Simulation summary

Task: estimate the hybrid DFT (HSE06) result for Ba2O6SrTa (space group P21/c).
Answer: electronic DOS in a window of about ±0.4 eV centered on the Fermi energy 0.584 states/eV per atom

Task: estimate the DFT (PBEsol) result for Cu2ErSi2 (space group I4/mmm).
Answer: average volume per atom 15.2 Å3/atom

Task: estimate the DFT (r2SCAN) result for a neutral S vacancy in Sn2SSe3 (space group Pmn21) (24-atom cell, from the pure elements) (remark: doubtful: it includes the strain energy of another functional's geometry).
Answer: defect formation enthalpy ΔHf 1.59 eV

Task: estimate the DFT (r2SCAN) result for a film, in (10-10) orientation, of Ir3Mg2Sb (around 8 Å in thickness, indices relative to the ordered structure's axes, outermost Mg exchanged for Cd).
Answer: electronic DOS in a window of about ±0.2 eV centered on the Fermi energy 0.585 states/eV per atom

Task: estimate the PET-OMAD-S (machine-learned potential) result for P2S3Sb4Te (space group Cm) (remark: doubtful: it includes the strain energy of another functional's geometry).
Answer: formation enthalpy -0.12 eV per atom

Q: What does r2SCAN+rVV10 give for a neutral B interstitial in W3CoB3 (space group Cmcm) (42-atom cell, from the pure elements)?
A: The defect formation enthalpy ΔHf is 3.91 eV.

Q: What does DFT (r2SCAN) give for a neutral missing Pt atom (v_Pt) (8-fold site) in GaPt3Sc4 (space group R-3m) (calculated in a cell of 32 atoms)?
A: The electronic DOS in a window of about ±0.4 eV centered on the Fermi energy is 0.565 states/eV per atom.

Q: What does hybrid DFT (HSE06) give for a film, in (100) orientation, of Co2NiTa (around 9 angstroms thick, outermost cobalt swapped out for iridium)?
A: The electronic DOS in a window of about ±0.2 eV centered on the Fermi energy is 0.367 states/eV per atom, the spin polarisation near the Fermi level is -10.44 % and the maximum local spin moment is 1.957 μ_B.

Task: estimate the rev-vdW-DF2 result for the (010) surface of HfMoN2 (space group Pnma) (6.0 Å film) (remark: doubtful: it includes the strain energy of another functional's geometry).
Answer: surface energy σ 2.61 J m-2

Task: estimate the DFT (r2SCAN) result for Zn incorporated on the Ga sublattice (Zn_Ga) (site 3 of 5) in As4BGa7Sb4 (space group Amm2) (substituted fraction x = 1/14).
Answer: substitutional energy 0.35 eV

Q: What does hybrid DFT (HSE06) give for Al3GaN2PSb (space group Amm2)?
A: The electronic DOS in a window of about ±0.4 eV centered on the Fermi energy is 0.104 states/eV per atom.

Q: What does rMS-RPBEl give for W substituting for Ni in NiSi2 (space group Fm-3m) (1 in 16) (remark: doubtful: it includes the strain energy of another functional's geometry)?
A: The substitutional energy is 1.72 eV.

Q: What does hybrid DFT (HSE06) give for Co2Pt3NiCu2 (space group P-1)?
A: The magnetization M is 0.70 Bohr magnetons per atom.

Q: What does hybrid DFT (HSE06) give for Se incorporated on the S sublattice (Se_S) in S2Te3Y6Zn (space group C2/m) (substituted fraction x = 1/6)?
A: The electronic DOS in a window of about ±0.4 eV centered on the Fermi energy is 0.329 states/eV per atom.

Task: estimate the SevenNet-l3i5 (machine-learned potential) result for a neutral Fe vacancy in ZrFeRhGa (space group F-43m) (32-atom cell, from the pure elements).
Answer: defect formation enthalpy ΔHf -0.13 eV

Task: estimate the DFT (r2SCAN) result for Nb incorporated on the Ge sublattice (Nb_Ge) in kesterite Cu2GeTe4Zn (substituted fraction x = 1/4).
Answer: length of lattice vector a 6.031 Å, c-axis lattice parameter 12.05 Å, avg. dopant–NN distance (4 neighbors) 2.688 Å and relative change in mean atomic volume 0.736 %

Q: What does DFT (PBEsol) give for the (100) surface of Co3Al2B2 (space group Cmmm) (7.3 Å film)?
A: The calculated Eg is 0.00 eV.

Q: What does DFT (r2SCAN) give for Li incorporated on the Mg sublattice (Li_Mg) in antiperovskite CCo3Mg (substituted fraction x = 1/8)?
A: The electronic DOS in a window of about ±0.4 eV centered on the Fermi energy is 0.576 states/eV per atom, the spin polarisation near the Fermi level is -7.93 % and the maximum local spin moment is 0.986 μ_B.

Task: estimate the DFT (LDA) result for In2BPAs2 (space group Imm2).
Answer: electronic DOS in a window of about ±0.4 eV centered on the Fermi energy 0.109 states/eV per atom

Task: estimate the DSH result for Br substituting for O in rock-salt SrO (space group Fm-3m) (1 in 16) (remark: doubtful).
Answer: net spin magnetic moment per cell 0.000 μ_B and maximum local spin moment 0.000 μ_B

Task: estimate the DFT (PBEsol) result for an americium oxychloride(101) slab (space group P4/nmm) (film 6.8 angstroms in thickness) (remark: doubtful).
Answer: work function Φ 3.31 eV

Task: estimate the DFT (PBEsol) result for a film, in (010) orientation, of InPt5 (~8 Å thick ({110} of the parent cubic lattice)).
Answer: length of lattice vector a 4.831 Å, cell length b 4.858 Å, mean nearest-neighbour (NN) spacing 2.719 Å and distance between the outermost atomic planes 6.835 Å

Q: What does DFT (LDA) give for Ti substituting for Hf (site 2 of 2) in Hf2Zr2WC5 (space group R3m) (25% Ti)?
A: The electronic DOS in a window of about ±0.4 eV centered on the Fermi energy is 0.243 states/eV per atom.

Measurements on BaTiO3 (P4mm) find a formation enthalpy of -1647 kJ/mol (298 K).
Q: What does r2SCAN+D3(BJ)-ATM give for barium titanate (space group C2/m)?
A: The formation enthalpy is -3.32 eV per atom.